{"formula": "monoclinic ZrTi₂NiSi₄", "sg": "Pm, #6", "case": "-3.6% biaxial strain in the (001) plane", "xc": "LDA", "density of states N(E) averaged over approximately EF ± 0.2 eV [states/eV per atom]": 0.561, "E(ε) − E(0) [meV/atom]": 19.89, "average of the two in-plane principal stresses (tension taken as positive) [GPa]": -5.368}
{"formula": "rhombohedral Ti₂V₂C₃", "sg": "R3m, #160", "case": "-1% biaxial strain in the (0001) plane", "xc": "r²SCAN", "density of states N(E) averaged over approximately EF ± 0.2 eV [states/eV per atom]": 0.426, "E(ε) − E(0) [meV/atom]": 3.200, "average of the two in-plane principal stresses (tension taken as positive) [GPa]": -4.786}
{"formula": "Y2FeNiGe4", "sg": "Amm2", "xc": "HISS", "density of states N(E) averaged over approximately EF ± 0.2 eV [states/eV per atom]": 0.253}
{"formula": "tetragonal Ir₃Si", "sg": "I4/mcm, #140", "xc": "GGA-PBEsol", "remark": "doubtful: the average over energy may be far from the value at the Fermi level itself, and can even change the other way", "density of states N(E) averaged over approximately EF ± 0.2 eV [states/eV per atom]": 0.553}
{"formula": "AlB2-type vanadium diboride", "expt.": "Young's modulus = 510 GPa", "xc": "HSE06", "density of states N(E) averaged over approximately EF ± 0.2 eV [states/eV per atom]": 0.300, "⟨vF⟩ [10⁵ m/s]": 6.261, "isotropic shear modulus μ (Hill approximation) [GPa]": 273.3, "VRH Young's modulus [GPa]": 635.5, "C11 [GPa]": 759.9, "C12 [GPa]": 127.6}
{"formula": "trigonal SrCd₂Bi₂", "sg": "P-3m1, #164", "xc": "MS2", "density of states N(E) averaged over approximately EF ± 0.2 eV [states/eV per atom]": 0.057}
{"formula": "cubic NbRu₄Al", "sg": "F-43m, #216", "xc": "GGA-PBEsol", "density of states N(E) averaged over approximately EF ± 0.2 eV [states/eV per atom]": 1.107, "isotropic shear modulus μ (Hill approximation) [GPa]": 52.31, "VRH Young's modulus [GPa]": 146.9, "C11 [GPa]": 291.0, "C12 [GPa]": 237.1, "C44 [GPa]": 81.31}
{"formula": "BaPtAl2", "sg": "Cmcm", "xc": "HSEsol", "density of states N(E) averaged over approximately EF ± 0.2 eV [states/eV per atom]": 0.478}